First-principles data

bare Al(111), ordered monolayer of the phosphonic acid C8H19O3P (R-PO(OH)2 → RPO3H* + ½ H2, R = octyl), 4.15 molecules per nm², 2 per cell | optB88-vdW on rev-vdW-DF2 geometries (remark: not checked against measurements; a thicker slab binds a little more weakly) | SAM formation energy per molecule vs the unfunctionalized surface and gas-phase precursor (negative if exothermic) -3.50 eV
bare tetragonal SrTiO3(001), TiO2-ended, ordered monolayer of the thiol C18H38S (R-SH → RS* + H*, R = octadecyl, H* on a surface anion), 4.95 molecules per nm², 3 per cell | BEEF-vdW on rev-vdW-DF2 geometries (remark: not checked against measurements; protons moved, so the layer isn't quite the equation's product) | SAM formation energy per molecule vs the unfunctionalized surface and gas-phase precursor (negative if exothermic) -1.92 eV
clean rutile SnO2(110), ordered monolayer of the carboxylic acid C12H24O2 (R-COOH → RCOO* + H*, R = undecyl, H* on a surface anion), 2.33 × 10¹⁴ molecules/cm², 1 per cell | rev-vdW-DF2 (remark: not checked against measurements; sensitive to the slab's thickness) | SAM formation energy per molecule vs the unfunctionalized surface and gas-phase precursor (negative if exothermic) -3.29 eV | ΔE_rxn per unit area (vs uncoated surface + gas, negative if exothermic) -7.7 eV/nm²
clean ruthenium (10-10) surface, ordered monolayer of the amine C12H27N (R-NH2 → RNH2*, R = dodecyl), 4.36 × 10¹⁴ molecules/cm², 1 per cell | r²SCAN+rVV10 on rev-vdW-DF2 geometries (remark: not checked against measurements) | SAM formation energy per molecule vs the unfunctionalized surface and gas-phase precursor (negative if exothermic) -2.32 eV | work function Φ of the uncoated substrate 4.85 eV
adsorbate-free RuAl(110), ordered monolayer of the thiol C11H25NS (R-SH → RS* + ½ H2, R = 11-aminoundecyl), 5.32 × 10¹⁴ molecules/cm², 2 per cell | BEEF-vdW on rev-vdW-DF2 geometries (remark: not checked against measurements; r2SCAN+rVV10's magnetism here may be an artefact) | SAM formation energy per molecule vs the unfunctionalized surface and gas-phase precursor (negative if exothermic) -2.23 eV | work function Φ of the uncoated substrate 4.91 eV
Si(111), with one OH on each top Si atom, ordered monolayer of the silanetriol C12H28O3Si (O-H* + R-Si(OH)3 → O-Si(OH)2R* + H2O, R = dodecyl), 3.13 × 10¹⁴ molecules/cm², 2 per cell | rev-vdW-DF2 (remark: not checked against measurements; the silanes aren't cross-linked) | SAM formation energy per molecule vs the unfunctionalized surface and gas-phase precursor (negative if exothermic) -1.88 eV | ΔE_rxn per unit area (vs uncoated surface + gas, negative if exothermic) -5.9 eV/nm²
clean molybdenum (110) surface, ordered monolayer of the amine C6H7N (R-NH2 → RNH2*, R = phenyl), 4.09 × 10¹⁴ molecules/cm², 2 per cell | BEEF-vdW on rev-vdW-DF2 geometries (remark: not checked against measurements) | SAM formation energy per molecule vs the unfunctionalized surface and gas-phase precursor (negative if exothermic) -0.58 eV
bare Ir(111), ordered monolayer of the sulfonic acid C4H10O3S (R-SO3H → RSO3* + ½ H2, R = butyl), 3.93 molecules per nm², 1 per cell | BEEF-vdW on rev-vdW-DF2 geometries (remark: not checked against measurements; a thicker slab probably binds a little more strongly) | SAM formation energy per molecule vs the unfunctionalized surface and gas-phase precursor (negative if exothermic) -0.74 eV
bare AlN(10-10), ordered monolayer of the thiol C11H25NS (R-SH → RS* + H*, R = 11-aminoundecyl, H* on a surface anion), 4.32 molecules per nm², 2 per cell | rev-vdW-DF2 (remark: not checked against measurements) | SAM formation energy per molecule vs the unfunctionalized surface and gas-phase precursor (negative if exothermic) -3.93 eV | ΔE_rxn per unit area (vs uncoated surface + gas, negative if exothermic) -17.0 eV/nm²
hydroxylated m-HfO2(-111) (terminal OH: 2.3 per nm², bridging OH: 2.3 per nm²), ordered monolayer of the aminosilane C22H49NSi (O-H* + R-SiMe2(NMe2) → O-SiMe2R* + HNMe2, R = octadecyl), 2.29 × 10¹⁴ molecules/cm², 1 per cell | BEEF-vdW on rev-vdW-DF2 geometries (remark: not checked against measurements) | SAM formation energy per molecule vs the unfunctionalized surface and gas-phase precursor (negative if exothermic) -2.08 eV
clean rhodium (111) surface, ordered monolayer of the alkyne C20H38 (R-C≡CH → RCC* + ½ H2, R = octadecyl), 5.36 × 10¹⁴ molecules/cm², 1 per cell | r²SCAN+rVV10 on rev-vdW-DF2 geometries (remark: not checked against measurements) | SAM formation energy per molecule vs the unfunctionalized surface and gas-phase precursor (negative if exothermic) -3.57 eV | work function Φ of the uncoated substrate 5.25 eV
bare ZnO(10-10) in the wurtzite structure, ordered monolayer of the phosphonic acid C12H24F3O3P (R-PO(OH)2 → RPO3H* + H*, R = 12,12,12-trifluorododecyl, H* on a surface anion), 3.98 × 10¹⁴ molecules/cm², 2 per cell | r²SCAN+rVV10 on rev-vdW-DF2 geometries (remark: not checked against measurements; protons moved, so the layer isn't quite the equation's product) | SAM formation energy per molecule vs the unfunctionalized surface and gas-phase precursor (negative if exothermic) -4.11 eV
clean nickel (111) surface, ordered monolayer of the phosphonic acid C12H11O3P (R-PO(OH)2 → RPO3H* + ½ H2, R = biphenyl-4-yl), 4.81 × 10¹⁴ molecules/cm², 2 per cell | optB88-vdW on rev-vdW-DF2 geometries (remark: not checked against measurements) | SAM formation energy per molecule vs the unfunctionalized surface and gas-phase precursor (negative if exothermic) -2.48 eV
bare monoclinic ZrO2(001), ordered monolayer of the amine C6H7N (R-NH2 → RNH2*, R = phenyl), 2.48 molecules per nm², 2 per cell | r²SCAN+rVV10 on rev-vdW-DF2 geometries (remark: not checked against measurements; the surface may rebuild to a lower form; includes a rearrangement of the surface) | SAM formation energy per molecule vs the unfunctionalized surface and gas-phase precursor (negative if exothermic) -1.78 eV
hydrogen-terminated germanium (100) 2×1 surface with one hydrogen atom on every dimer atom, ordered monolayer of the alkene C8H3F5 (Ge-H* + R-CH=CH2 → Ge-CH2CH2R*, R = pentafluorophenyl), 3.13 × 10¹⁴ molecules/cm², 2 per cell | rev-vdW-DF2 (remark: not checked against measurements) | SAM formation energy per molecule vs the unfunctionalized surface and gas-phase precursor (negative if exothermic) -1.59 eV | ΔE_rxn per unit area (vs uncoated surface + gas, negative if exothermic) -5.0 eV/nm²
bare GaN(10-10), ordered monolayer of the phosphonic acid C11H25O3P (R-PO(OH)2 → RPO3H* + H*, R = undecyl, H* on a surface anion), 4.06 molecules per nm², 2 per cell | optB88-vdW on rev-vdW-DF2 geometries (remark: not checked against measurements; protons moved, so the layer isn't quite the equation's product) | SAM formation energy per molecule vs the unfunctionalized surface and gas-phase precursor (negative if exothermic) -5.64 eV
clean rutile TiO2(110), ordered monolayer of the alcohol C12H26O (R-OH → RO* + H*, R = dodecyl, H* on a surface anion), 3.49 × 10¹⁴ molecules/cm², 2 per cell | BEEF-vdW on rev-vdW-DF2 geometries (remark: not checked against measurements; sensitive to the slab's thickness; protons moved, so the layer isn't quite the equation's product) | SAM formation energy per molecule vs the unfunctionalized surface and gas-phase precursor (negative if exothermic) -1.55 eV
clean platinum (111) surface, ordered monolayer of the carboxylic acid C12H24O3 (R-COOH → RCOO* + ½ H2, R = 11-hydroxyundecyl), 5 × 10¹⁴ molecules/cm², 1 per cell | BEEF-vdW on rev-vdW-DF2 geometries (remark: not checked against measurements) | SAM formation energy per molecule vs the unfunctionalized surface and gas-phase precursor (negative if exothermic) -0.57 eV | work function Φ of the uncoated substrate 5.92 eV
clean α-Al2O3(0001) surface, ordered monolayer of the thiol C18H38S (R-SH → RS* + H*, R = octadecyl, H* on a surface anion), 2.56 × 10¹⁴ molecules/cm², 1 per cell | optB88-vdW on rev-vdW-DF2 geometries (remark: not checked against measurements) | SAM formation energy per molecule vs the unfunctionalized surface and gas-phase precursor (negative if exothermic) -3.52 eV
bare CoSi2(111), ending in a Si-Co-Si trilayer, ordered monolayer of the carboxylic acid C13H26O2 (R-COOH → RCOO* + ½ H2, R = dodecyl), 5.47 × 10¹⁴ molecules/cm², 2 per cell | rev-vdW-DF2 (remark: not checked against measurements; includes a rearrangement of the surface) | SAM formation energy per molecule vs the unfunctionalized surface and gas-phase precursor (negative if exothermic) -1.28 eV | ΔE_rxn per unit area (vs uncoated surface + gas, negative if exothermic) -7.0 eV/nm²
bare WC(0001), ending in W, ordered monolayer of the phosphonic acid C8H19O3P (R-PO(OH)2 → RPO3H* + ½ H2, R = octyl), 4.55 molecules per nm², 1 per cell | r²SCAN+rVV10 on rev-vdW-DF2 geometries (remark: not checked against measurements) | SAM formation energy per molecule vs the unfunctionalized surface and gas-phase precursor (negative if exothermic) -3.60 eV | work function Φ of the uncoated substrate 5.15 eV